Calculated properties

Formula  Space group  Method  Result
TlBa2LaCu2O7  Pmm2  hybrid DFT (HSE06)  max abs(m) in Cu atomic spheres 0.67 μB
NiTi₂Te₄  C2/m, #12  hybrid DFT (HSE06)  max abs(m) in Ni atomic spheres 1.28 μB; max abs(m) in Ti atomic spheres 0.75 μB
Li₄FeWTe₂O₁₂  P1, #1  hybrid DFT (HSE06)  max abs(m) in Fe atomic spheres 4.01 μB; max abs(m) in W atomic spheres 0.37 μB
RbBiCuBr₆  P1, #1  hybrid DFT (HSE06)  max abs(m) in Cu atomic spheres 0.59 μB
Ba₂FeTiO₆  Fm3̄m, #225  hybrid DFT (HSE06)  max abs(m) in Fe atomic spheres 4.06 μB
rutile CrO₂  -  hybrid DFT (HSE06)  max abs(m) in Cr atomic spheres 1.87 μB; max abs(m) in O atomic spheres 0.13 μB
MnInBrCl2  P21/m  hybrid DFT (HSE06)  max abs(m) in Mn atomic spheres 4.37 μB
Li₃Tl₃MnCl₈  R3̄m, #166  hybrid DFT (HSE06)  max abs(m) in Mn atomic spheres 4.51 μB
Na₂Cu₅Si₄O₁₄  P1̄, #2  hybrid DFT (HSE06)  max abs(m) in Cu atomic spheres 0.76 μB
Ba₂CrAmO₆  Fm3̄m, #225  hybrid DFT (HSE06)  max abs(m) in Am atomic spheres 3.94 μB; max abs(m) in Cr atomic spheres 2.50 μB
Ti2O2F3  Cc  hybrid DFT (HSE06)  max abs(m) in Ti atomic spheres 0.65 μB
TlCaFeCl5  C2/c  hybrid DFT (HSE06)  max abs(m) in Fe atomic spheres 3.52 μB